Calculated properties

Q: What does r2SCAN+U+rVV10, with HSE06's ε∞ give for LiMg2FeO4 in Pmn2_1, no. 31?
A: The maximum longitudinal piezoelectric voltage coefficient is 243.4 mV m/N, the maximum thickness-mode coupling k_t² for longitudinal bulk acoustic waves is 25.1 %, the maximum thickness-shear mode (TSM) coupling k² is 32.4 % and the highest thin-film figure of merit for energy harvesting (e31,f²/ε) is 32.9 GPa.

Task: estimate the BSE on r2SCAN result for (OF2)(SF6) in P2_1, no. 4.
Answer: oxygen K-edge XANES linear dichroic signal 14.57 Mb and Bethe-Salpeter exciton binding energy Eb of the first O 1s absorption peak 9.3 eV

Q: What does DFT-r2SCAN give for HfSnO4 in P2/c, no. 13?
A: The theoretical E_gap is 4.12 eV.

Q: What does r2SCAN+rVV10 give for Sr3BiN in P63/mmc?
A: The density is 5.55 g/cm3 and the cohesive energy per atom is 3.73 eV atom⁻¹.

Task: estimate the r2SCAN+rVV10 result for the (21-1) facet of OsSiTe in P2_1/c, no. 14.
Answer: work function φ 4.74 eV

Q: What does DFT-r2SCAN give for KSbO(OH)4 in P-1?
A: The density is 3.48 g/cm3, the E_hull (compound itself excluded from the hull) is -15 meV/atom and the cohesive energy per atom is 3.83 eV atom⁻¹.

Q: What does DFT-r2SCAN give for the (221) facet of FeAl3N4 in P-43m, no. 215 (remark: may be polar)?
A: The surface energy γ is 2.50 J m-2.

Q: What does r2SCAN+rVV10 give for HfTe4 in P4/mcc?
A: The shear modulus is 25 GPa and the elastic modulus (E) is 60 GPa.